First-principles data

## NaLaZr2O6 (P4/mmm)
DFT-r2SCAN results
remark: doubtful
electron effective mass: 0.62 m0

## monoclinic AgCrO2 (C2/m), biaxially strained by -2% in the (100) plane
DFT-PBEsol results
largest atomic spin magnetic moment: 2.641 μB
strain energy per atom: 7.621 meV atom⁻¹
average in-plane stress (tensile positive): -5.137 GPa

## trigonal GeSi5 (P3m1), biaxially strained by +2.25% in the (0001) plane, cell otherwise fixed
PET-OMat-S (machine-learned potential) results
lowest zone-center optical phonon frequency (negative if imaginary): 90.20 1/cm

## cubic W3FeNi2B (Fd-3m)
DFT-PBE results
largest atomic spin magnetic moment: 1.590 μB

## LaCo3B4O12 (R32)
HSEsol results
theoretical smallest direct gap: 3.829 eV

## rhombohedral Li2NbBiO6 (R3), R3-ordered, unlike-pair fraction 60%
DFT-PBEsol results
volumetric mass density: 5.602 g cm⁻³
mean NN distance: 1.927 Å

## rhombohedral Ni2STe (R3m), biaxially strained by -1.2% in the (0001) plane
PBE+D3(BJ) results
cell length a: 3.533 Å
c: 18.26 Å
volumetric mass density: 6.992 g cm⁻³
mean NN distance: 2.309 Å
smallest first-neighbour distance of nickel: 2.159 Å
d_max from Ni to its first coordination shell: 2.464 Å

## tetragonal MoRu2Co (P4/mmm), same cell size and shape as NbRu2Co
MACE-MPA-0 (machine-learned potential) results
elastic tensor component C44: 149.4 GPa
isotropic Poisson ratio (VRH): 0.269
speed of sound (longitudinal, polycrystalline): 6.198 km s⁻¹
polycrystalline shear wave velocity: 3.487 km s⁻¹
Debye temperature from elastic wave velocities: 479.2 K